Calculated properties

Within r2SCAN with HSE06's shift, amorphous Si79Al13P8 oxide (remark: a learned potential made the glass) is found to have a computed E<sub>g</sub> (Tauc) of 7.37 eV and a refractive index (633 nm) of 1.492.
Within a learned potential, amorphous Ga–As–Sb–Se (11.5 at.% Ga, 24 at.% As, 22 at.% Sb and 42.5 at.% Se) is found to have a mass density ρ<sub>m</sub> of 5.080 g/cm³, a number density n of 35.43 atoms/nm³ and a ⟨CN⟩ of 2.934.
amorphous ZrLaO<sub>x</sub> (Zr:La = 68:32) was studied in r2SCAN (remark: a learned potential made the glass), where its static relative permittivity equals 24.1.
amorphous Si-Al-O-N (cation ratio Si:Al = 57:43, N/(N+O) = 0.54) was studied in r2SCAN with HSE06's shift (remark: a learned potential made the glass), where its computed E<sub>g</sub> (Tauc) equals 5.02 eV and its refractive index (633 nm) equals 1.839.
Within r2SCAN with HSE06's shift, amorphous Sb60Te40 (remark: a learned potential made the glass) is found to have a refractive index (1550 nm) of 5.549.
Within r2SCAN+rVV10, amorphous ZnSiO<sub>x</sub> (Zn:Si = 71:29) (remark: a learned potential made the glass) is found to have a material density of 4.464 g/cm³, a modulus of elasticity in tension of 89.6 GPa, a mean coordination of the cations of 4.16, a mean nearest-neighbour bond distance of 1.889 Å and a formation energy per atom (E<sub>form</sub>) of -2.11 eV per atom.
Within r2SCAN with HSE06's shift, amorphous Ge–Sb–Se (16 at.% Ge, 35 at.% Sb and 49 at.% Se) (remark: a learned potential made the glass) is found to have a refractive index (1550 nm) of 3.884.
amorphous ZnSiWO<sub>x</sub> (Zn:Si:W = 51:29:20) was studied in r2SCAN+rVV10 (remark: a learned potential made the glass), where its material density equals 4.710 g/cm³, its modulus of elasticity in tension equals 54.3 GPa, its mean coordination of the cations equals 4.32, its mean nearest-neighbour bond distance equals 1.847 Å and its formation energy per atom (E<sub>form</sub>) equals -2.21 eV per atom.
amorphous Ge–Te–S (24 at.% Ge, 26 at.% Te and 50 at.% S) was studied in r2SCAN (remark: a learned potential made the glass), where its static relative permittivity equals 8.95.
amorphous ZrTiLaO<sub>x</sub> (Zr:Ti:La = 50:42:8) was studied in r2SCAN+rVV10 (remark: a learned potential made the glass), where its material density equals 5.001 g/cm³, its modulus of elasticity in tension equals 125 GPa, its mean coordination of the cations equals 6.28, its mean nearest-neighbour bond distance equals 2.106 Å and its formation energy per atom (E<sub>form</sub>) equals -3.54 eV per atom.
amorphous Si-B-O-N (cation ratio Si:B = 78:22, N/(N+O) = 0.16) was studied in r2SCAN+rVV10 (remark: a learned potential made the glass), where its material density equals 2.331 g/cm³, its modulus of elasticity in tension equals 84.3 GPa, its mean coordination of the cations equals 3.75, its mean nearest-neighbour bond distance equals 1.599 Å and its formation energy per atom (E<sub>form</sub>) equals -2.52 eV per atom.
Within r2SCAN+rVV10, amorphous ZnWGeInO<sub>x</sub> (Zn:W:Ge:In = 60:20:11:9) (remark: a learned potential made the glass) is found to have a material density of 6.062 g/cm³, a modulus of elasticity in tension of 72.7 GPa, a mean coordination of the cations of 4.66, a mean nearest-neighbour bond distance of 1.958 Å and a formation energy per atom (E<sub>form</sub>) of -1.84 eV per atom.
Within r2SCAN+rVV10, amorphous Sb–Te–Se (5 at.% Sb, 72 at.% Te and 23 at.% Se) (remark: a learned potential made the glass) is found to have a material density of 5.561 g/cm³, a modulus of elasticity in tension of 18.8 GPa, a CN_avg of 2.27, a mean nearest-neighbour bond distance of 2.758 Å and a formation energy per atom (E<sub>form</sub>) of 0.0851 eV per atom.
amorphous GeSiS (atomic ratio Ge:Si:S = 50:20:30) was studied in r2SCAN (remark: a learned potential made the glass), where its static relative permittivity equals 15.8.
amorphous Si-B-Al-O-N (cation ratio Si:B:Al = 80:12:8, N/(N+O) = 0.78) was studied in r2SCAN+rVV10 (remark: a learned potential made the glass), where its material density equals 2.903 g/cm³, its modulus of elasticity in tension equals 213 GPa, its mean coordination of the cations equals 3.89, its mean nearest-neighbour bond distance equals 1.709 Å and its formation energy per atom (E<sub>form</sub>) equals -1.42 eV per atom.
Within r2SCAN with HSE06's shift, amorphous B<sub>0.611</sub>C<sub>0.084</sub>N<sub>0.305</sub>:H (5 at.% H, ρ = 2.771 g/cm³) (remark: a learned potential made the glass; this method failed a lab check: refractive index) is found to have a refractive index (633 nm) of 2.729.
amorphous TiNbTaBiO<sub>x</sub> (Ti:Nb:Ta:Bi = 30:26:24:20) was studied in r2SCAN+rVV10 (remark: a learned potential made the glass), where its material density equals 6.007 g/cm³, its modulus of elasticity in tension equals 76.3 GPa, its mean coordination of the cations equals 5.59, its mean nearest-neighbour bond distance equals 2.027 Å and its formation energy per atom (E<sub>form</sub>) equals -2.79 eV per atom.
Within r2SCAN+rVV10, amorphous Si50K30B10P10 oxide (remark: a learned potential made the glass) is found to have a material density of 2.280 g/cm³, a modulus of elasticity in tension of 35.3 GPa, a mean coordination of the cations of 4.86, a mean nearest-neighbour bond distance of 2.146 Å and a formation energy per atom (E<sub>form</sub>) of -2.74 eV per atom.
Within r2SCAN with HSE06's shift, amorphous SbSe (atomic ratio Sb:Se = 50:50) (remark: a learned potential made the glass) is found to have a refractive index (1550 nm) of 3.884.
Within r2SCAN with HSE06's shift, amorphous Ge–Te–Se (10 at.% Ge, 75 at.% Te and 15 at.% Se) (remark: a learned potential made the glass; this method failed a lab check: Tauc gap, between like materials) is found to have a computed E<sub>g</sub> (Tauc) of 0.650 eV.
amorphous Si77Al23 oxynitride with 20% N was studied in r2SCAN (remark: a learned potential made the glass), where its static relative permittivity equals 5.65.
amorphous Ge–As–Sb–Te (27 at.% Ge, 23 at.% As, 18 at.% Sb and 32 at.% Te) was studied in r2SCAN with HSE06's shift (remark: a learned potential made the glass), where its refractive index (1550 nm) equals 4.926.
amorphous Ge11Te49Se40 was studied in r2SCAN+rVV10 (remark: a learned potential made the glass), where its material density equals 5.016 g/cm³, its modulus of elasticity in tension equals 16.8 GPa, its CN_avg equals 2.35, its mean nearest-neighbour bond distance equals 2.586 Å and its formation energy per atom (E<sub>form</sub>) equals 0.00915 eV per atom.
amorphous HfLuTaO<sub>x</sub> (Hf:Lu:Ta = 38:38:24) was studied in r2SCAN+rVV10 (remark: a learned potential made the glass), where its material density equals 9.090 g/cm³, its modulus of elasticity in tension equals 127 GPa, its mean coordination of the cations equals 6.23, its mean nearest-neighbour bond distance equals 2.127 Å and its formation energy per atom (E<sub>form</sub>) equals -3.57 eV per atom.